| formula | symmetry | case | method | remark | ε$_{s}$ | expt. |
|---|---|---|---|---|---|---|
| Al2PAs | P-4m2 | on the lattice of Ga2PAs | DFT-PBEsol | - | 10.9 | - |
| HgBe$_{5}$Te$_{6}$ | Cm | - | DFT-PBEsol | - | 10.4 | - |
| cubic perovskite barium zirconium oxide | - | - | DFT-PBE | - | 72.4 | static permittivity 40 (perovskite, ceramic) |
| 2H-WSe2 | P63/mmc | +1% biaxial strain in the (0001) plane | DFT (LDA) | - | 13.2 | unstrained WSe2 (P63/mmc): static permittivity 9 (along c) |
| rhombohedral barium titanium oxide | - | - | DFT-PBEsol | - | 49.6 | static permittivity 500 (trigonal, 173 to 203 K, approximate, below 1e8 Hz) |
| low cristobalite (silicon(IV) oxide) | - | ε$_{biax}$ = -0.75% in the (001) plane | DFT-PBEsol | - | 4.0 | unstrained SiO2 (cristobalite, P41212): static permittivity 3.81 (ceramic, microwave frequency) |
| tetragonal PbTiO3 | P4mm | -1.6% biaxial strain in the (001) plane | DFT-PBEsol | - | 43.3 | unstrained PbTiO3 (perovskite, P4mm): static permittivity 200 (approximate value) |
| GeTi$_{3}$O$_{8}$ | C222 | - | DFT-PBEsol | - | 28.4 | - |
| Janus SnSSe | P3m1 | +3.6% uniaxial strain along [11-20], other dimensions held | PBE+D3(BJ) | doubtful | 19.2 | - |
| Ge2SSe3 | C2 | +1.6% uniaxial strain along [001] | DFT-PBE | - | 9.7 | - |
| β-cristobalite-type germanium oxide | I$\bar{4}$2d | - | r²SCAN+D3(BJ)-ATM | - | 4.9 | GeO2 (phase not stated): static permittivity 7.44 (in the basal plane, 298 K, infrared) |
| MgB$_{2}$SnO$_{6}$ | R$\bar{3}$ | - | DFT-r2SCAN | - | 8.1 | - |